| Formula | System | Theory | Remark | Isotropic ⁸⁹Y hyperfine coupling a [MHz] | Axial ⁸⁹Y hyperfine coupling b (A∥ = a + 2b) [MHz] |
|---|---|---|---|---|---|
| cubic Y₂O₃ | N-F pair (N_{O}–F_{O}), charge +1, spin 1/2, about C1 symmetry, nucleus: Y with 4 O at 2.16 to 2.30 Å, 1 N at 2.31 Å and 1 F at 2.53 Å, 2.31 Å from the atom with the most spin | PBEsol on HSE06 geometries | the isotropic part lacks core polarization | 7.25 | -0.03 |